{"formula": "vanadium(IV) oxide(M)", "case": "u: 2.9, bands: r2scan, kelvin: 600", "xc": "r²SCAN+DMFT on the frontier bands at 600 K with U = 2.9 eV", "instantaneous m_loc along one axis (DMFT, frontier bands) [μ_B]": 1}